Computed values

1. corundum (Al₂O₃), aluminum-site ruthenium, charge +1, spin 1, about C1 symmetry, nucleus: Ru with 6 O at 1.93 to 1.99 Å, part of the defect and with the most spin: PBEsol on HSE06 geometries (remark: not checked against measurements) ¹⁰¹Ru NQCC (eQV_zz/h) 224 MHz